Simulation summary

Crystal	Space group	Method	Mean atomic volume [A^3/atom]
BaSnBi₂	Cmcm, no. 63	MACE-MPA-0 (machine-learned potential)	36.0